Calculated properties

We ran r2SCAN on CsCl-type NiIn and found that its mass density is 9.54 g/cm³, its atomization energy per atom is 3.64 eV per atom and its total density of states (TDOS) at EF is 0.426 per eV per atom.
We ran r2SCAN+U on SrCo₃O₆ in C2 and found that its mass density is 5.03 g/cm³.
When SrCuScF₆ in P1̄ is calculated with r2SCAN, the mass density is 4.71 g/cm³, the energy relative to competing phases is 66 meV/atom and the atomization energy per atom is 5.23 eV per atom.
We ran PBEsol on In₇Si in P2₁/m and found that its mass density is 6.73 g/cm³ and its total density of states (TDOS) at EF is 0.38 per eV per atom.
When CdSnSb₂ in P3m1 is calculated with r2SCAN+rVV10, the mass density is 5.69 g/cm³, the energy relative to competing phases is 66 meV/atom, the atomization energy per atom is 2.58 eV per atom and the total density of states (TDOS) at EF is 0.22 per eV per atom.
When CuMnCrO4 in Imma is calculated with r2SCAN+rVV10, the mass density is 5.57 g/cm³, the energy relative to competing phases is 1 meV/atom and the atomization energy per atom is 5.16 eV per atom.
When Cu₂AsF in Cmcm is calculated with r2SCAN+rVV10, the mass density is 6.81 g/cm³, the energy relative to competing phases is 283 meV/atom, the atomization energy per atom is 3.54 eV per atom and the total density of states (TDOS) at EF is 0.37 per eV per atom.
We ran r2SCAN on MnAl₂Sn in P1 and found that its mass density is 4.83 g/cm³, its energy relative to competing phases is 58 meV/atom, its atomization energy per atom is 3.56 eV per atom and its total density of states (TDOS) at EF is 0.30 per eV per atom.
We ran r2SCAN on SrSc₂SiO₆ in P1̄ and found that its mass density is 3.61 g/cm³, its energy relative to competing phases is 152 meV/atom and its atomization energy per atom is 6.57 eV per atom.
We ran r2SCAN+U on SrFe₂O₅ in Pm and found that its mass density is 4.77 g/cm³, its energy relative to competing phases is 172 meV/atom and its total density of states (TDOS) at EF is 0.19 per eV per atom.
When Ti₅Co₂Pd₁₃ in C2/m is calculated with r2SCAN, the mass density is 10.02 g/cm³, the energy relative to competing phases is 38 meV/atom, the atomization energy per atom is 4.87 eV per atom and the total density of states (TDOS) at EF is 0.36 per eV per atom.
As measured, ZnAl2S4 (wurtzite, P63mc) has a density of 2.727 g/cm³ (calculated from lattice parameters). When zinc thioaluminate in Cc is calculated with r2SCAN, the mass density is 2.66 g/cm³ and the atomization energy per atom is 4.02 eV per atom.
When Ag3B2 in P-1 is calculated with r2SCAN, the mass density is 8.60 g/cm³, the energy relative to competing phases is 65 meV/atom, the atomization energy per atom is 4.13 eV per atom and the total density of states (TDOS) at EF is 0.18 per eV per atom.
Experiment gives CuF2 (P21/c) a density of 4.85 g/cm³ and a cohesive energy of 3.55 eV per atom (heats of formation). When cupric fluoride in I4₁/amd is calculated with r2SCAN, the mass density is 4.52 g/cm³ and the atomization energy per atom is 3.63 eV per atom.
We ran r2SCAN on Cs2MoO3(O2) in P1 and found that its mass density is 4.31 g/cm³, its energy relative to competing phases is 115 meV/atom and its atomization energy per atom is 4.53 eV per atom.
When Ba₃Sn₃Bi₄ in Pm is calculated with r2SCAN, the mass density is 6.67 g/cm³, the energy relative to competing phases is 133 meV/atom, the atomization energy per atom is 3.06 eV per atom and the total density of states (TDOS) at EF is 0.19 per eV per atom.